Calculated properties

compound & symmetry & system & theory & theoretical VBM–CBM gap [eV] \\
\hline
Nb6CoRh & P-4m2 & 2 + 2 superlattice & DFT (r2SCAN) & 0.0 \\
hexagonal LuScSe$_2$ & P-6m2 & 2/2 superlattice & SCAN & 0.0 \\
rhombohedral ZrTaC$_2$ & R-3m & 2/2 superlattice & rMS-RPBEl & 0.0 \\
tetragonal ordered FeCo$_2$Al$_{0.5}$Ga$_{0.5}$ & P4/mmm & 1/1 superlattice & hybrid DFT (HSE06) & 0.0 \\